Simulation summary

[DFT (PBEsol)] CuAu-ordered GaInSb₂ (remark: doubtful): shear modulus (Hill average) = 22.55 GPa, Young's modulus (Hill average) = 58.27 GPa, elastic constant C11 = 76.71 GPa, elastic constant C12 = 27.31 GPa, elastic constant C13 = 35.38 GPa, elastic constant C33 = 70.28 GPa
[DFT (PBEsol)] HgZn3S2Se2 in P3m1 (remark: doubtful): mean electronic relative permittivity = 8.079, long-wavelength refractive index (mean over directions) = 2.842
[MACE-MPA-0 (machine-learned potential)] GeTiCSn in #25 (remark: doubtful: it relaxed to a cell whose proportions differ from the given one's by over 8%): volume = 19.6 Å³/atom
[DFT (PBE)] vanadium sesquioxide in #166: density of states within about 0.2 eV of the Fermi level = 0.465 states/eV per atom